First-principles data

* 4H-SiC, substitutional vanadium on the Si site next to a F interstitial, 4H polytype, charge -1, spin 1/2, on the hexagonal site of Si, about Cs symmetry, nucleus: V with 1 F at 1.89 Å and 4 C at 1.99 to 2.03 Å, part of the defect and with the most spin: HSE06 (remark: not checked against measurements; a mean over unlike nuclei or directions; the sign means little, as η is near 1) ⁵¹V quadrupolar coupling constant -10.6 MHz, asymmetry parameter η 0.94
* hexagonal La2O3 (space group P-3m1), vanadium (V, which isn't a vacancy) on La's site, charge 0, spin 1, about C3v symmetry, nucleus: V with 4 O at 1.91 to 1.97 Å, part of the defect and with the most spin: HSE06 (remark: not checked against measurements) ⁵¹V quadrupolar coupling constant 1.45 MHz, asymmetry parameter η 0.00